Crystal  Space group  Case  Functional  Remark  ΔE_sub [eV]
CaAl2O4  P21/m  Zr substituting for Al (site 2 of 2), 1 in 8  DFT (PBEsol)  -  2.91
GaNbF6  P312  point defect Ta_Nb, 1 out of 6  r2SCAN meta-GGA  doubtful: it includes the strain energy of another functional's geometry  -0.69
Mo4Ta3Ti  P4/mmm  point defect Nb_Ta (site 2 of 3), 1 out of 12  PET-OMat-S (machine-learned potential)  -  0.16
CdSe  Fm-3m  Y substituting for Cd, 1 in 16  DFT (PBEsol)  -  -3.78